Q: What does HSE give for the point defect Na_Al in wurtzite AlN (overall spin moment 2 μB when the defect charge is 0, 1 μB when it is -1, metastable arrangement when it is -1) (remark: the carrier changes its orbital on the way; such barriers missed their lab check, and real ones can be far lower)?
A: The Marcus capture barrier (hole capture at charge -1) is 0.22 eV.

Task: estimate the HISS result for the H_i–C_O pair in sapphire (Al2O3) (total magnetic moment 1 μB for q = 0 and 0 μB for q = -1) (remark: such barriers missed their lab check, and real ones can be far lower).
Answer: Marcus capture barrier (electron capture at charge 0) 1.77 eV and Marcus capture barrier (hole capture at charge -1) 1.02 eV